Computed values

According to r²SCAN, Hf5Al in P-62m has a formation energy of -0.12 eV per atom.

At the PBEsol level, Rb2PbI4 in C2/m shows a formation energy of -1.29 eV per atom.

According to r²SCAN, Li2InICl2 in I-42m has a formation energy of -1.51 eV per atom.

At the LAK level, YCoOsGe2 in I-4m2 (remark: doubtful: it includes the strain energy of another functional's geometry) shows a formation energy of -0.43 eV per atom.

According to WC, Pd6PbSb in P4/mmm (remark: doubtful: it includes the strain energy of another functional's geometry) has a formation energy of -0.30 eV per atom.

At the PBEsol level, TiMo4Ge3 in I4/mmm shows a formation energy of -0.07 eV per atom.

According to r²SCAN, ScCd2Zn in Fm-3m has a formation energy of -0.19 eV per atom.

According to optB86b-vdW, Ba2NiLi3Si2 in P3m1 (remark: doubtful: it includes the strain energy of another functional's geometry) has a formation energy of -0.28 eV per atom.